Simulation summary

[N12] Ca2CrO6Ta (C2/m, #12), Ni-for-Cr substitution, 1 in 4 (remark: not the ground state; doubtful: it includes the strain energy of another functional's geometry): substitution energy = 3.36 eV
[TM] AsAu5Mg (P4/mmm, #123), Ag-for-Au substitution (10-fold site), 1 in 20 (remark: doubtful: it includes the strain energy of another functional's geometry): substitution energy = 0.01 eV
[MS0] pyrite-type GeN2 (Pa-3, #205), Be-for-Ge substitution, 1 in 16 (remark: doubtful: it includes the strain energy of another functional's geometry): substitution energy = 0.48 eV
[r2SCAN+rVV10] Ca4Cu (Cc), Li substituting for Cu, 1 in 6: substitution energy = -0.01 eV
[r2SCAN+SOC] CrNNb (P4/nmm, #129), Hf-for-Nb substitution, 1 in 8: substitution energy = -1.09 eV
[HSE06+D3(BJ)] Pt2S2SeTe (P3m1), As substituting for Te (site 2 of 2), 1 in 6 (remark: doubtful: it relaxed to a cell whose proportions differ from the given one's by over 8%): substitution energy = -0.34 eV
[BEEF-vdW] LaMgPdSi2 (I-4m2, #119), Sn-for-Si substitution, 1 in 10 (remark: doubtful: it includes the strain energy of another functional's geometry): substitution energy = 0.52 eV
[SevenNet-0 (machine-learned potential)] Pt3Si2Sr (P63/mmc, #194), Ir-for-Pt substitution (7-fold site), 1 in 18: substitution energy = 0.39 eV
[AM05] Al5As5GaSb (Pm, #6), Sn-for-As substitution (site 5 of 5), 1 in 20 (remark: doubtful: it includes the strain energy of another functional's geometry): substitution energy = 2.07 eV
[DFT-LDA] Mg2O3Zn (P42/mmc, #131), Al-for-Zn substitution, 1 in 8 (remark: doubtful: it includes the strain energy of another functional's geometry): substitution energy = -2.91 eV
[mBEEF] HS2Ta (R3m, #160), Se-for-S substitution (site 1 of 2), 1 in 14 (remark: doubtful: it includes the strain energy of another functional's geometry): substitution energy = 0.33 eV
[DFT-LDA] Fe3NiTi4 (Pmmm, #47), Zr-for-Ti substitution (next to 8 Fe), 1 in 16 (remark: doubtful: it includes the strain energy of another functional's geometry): substitution energy = 0.78 eV
[r2SCAN-L] Al5W (P6322, #182), Ir-for-W substitution, 1 in 8 (remark: doubtful: it includes the strain energy of another functional's geometry): substitution energy = -0.75 eV
[mBEEF] NiTe (nickel(II) telluride) (R3m, #160), Se-for-Te substitution, 1 in 15 (remark: doubtful: it includes the strain energy of another functional's geometry): substitution energy = 0.17 eV
[PET-OMat-S (machine-learned potential)] monoclinic arsenic tritelluride, Sc-for-Te substitution (site 1 of 3), 1 in 18 (remark: doubtful: it includes the strain energy of another functional's geometry): substitution energy = -0.43 eV
[WC] Ga5Mg6N (R-3c, #167), Si-for-Ga substitution (10-fold site), 1 in 10 (remark: doubtful: it includes the strain energy of another functional's geometry): substitution energy = 0.57 eV
[DFT (PBEsol)] MgPt7 (Fm-3m, #225), Ag-for-Pt substitution (next to 12 Pt), 1 in 28: substitution energy = 0.60 eV
[MACE-MPA-0 (machine-learned potential)] IrLa2Pd (Fm-3m, #225), Ni-for-Ir substitution, 1 in 8: substitution energy = 0.90 eV
[r2SCAN+rVV10] TiCrIr6 (P-6m2), Ni substituting for Ir (site 2 of 2), 1 in 18: substitution energy = 0.48 eV
[r2SCAN+SOC] Ba2Cu4GeSb3 (C222), Pb substituting for Sb (4-fold site), 1 in 9 (remark: doubtful: it includes the strain energy of another functional's geometry): substitution energy = 0.66 eV
[r2SCAN+rVV10] AgInMg2Te4 (I-42m, #121), Cd-for-In substitution, 1 in 5: substitution energy = 0.94 eV
[SCAN+rVV10] PdPt2Ti2 (P4/mbm, #127), Ir-for-Pt substitution, 1 in 12 (remark: doubtful: it includes the strain energy of another functional's geometry): substitution energy = 0.32 eV
[r2SCAN+SOC] AlAsGaN (P2221, #17), Sb-for-As substitution, 1 in 8: substitution energy = 1.74 eV
[HSE06 hybrid DFT] calcium titanate-type magnesium aluminum oxide, Zr-for-Mg substitution, 1 in 6 (remark: doubtful: it includes the strain energy of another functional's geometry): substitution energy = 4.18 eV
[BEEF-vdW] IrSb5Zr10 (C2, #5), Ta-for-Zr substitution (site 4 of 6), 1 in 20: substitution energy = 1.24 eV
[PET-OMat-S (machine-learned potential)] D022 niobium trialuminide (I4/mmm, #139), Cd-for-Al substitution (site 2 of 2), 1 in 27: substitution energy = 1.08 eV
[r2SCAN+D3(BJ)-ATM] HfZn2Zr (P4/mmm, #123), Na-for-Zr substitution, 1 in 8 (remark: doubtful): substitution energy = 1.74 eV
[optB88-vdW] Pb2SSe (P4mm), N substituting for S, 1 in 8 (remark: doubtful: it includes the strain energy of another functional's geometry): substitution energy = 3.43 eV
[MS-B86bl] CdHgSeTe (P3m1, #156), Sb-for-Se substitution (site 1 of 3), 1 in 9 (remark: doubtful: it includes the strain energy of another functional's geometry): substitution energy = 1.10 eV
[r2SCAN+rVV10] thortveitite (scandium disilicate) (C2/m, #12), Ru-for-Sc substitution, 1 in 8: substitution energy = 8.82 eV
[r2SCAN meta-GGA] Cu2ZnSnSe4 (I-42m), Ir substituting for Cu, 1 in 8 (remark: doubtful): substitution energy = 2.52 eV
[DFT (PBEsol)] AmSb (R-3m), La substituting for Am, 1 in 14: substitution energy = -0.73 eV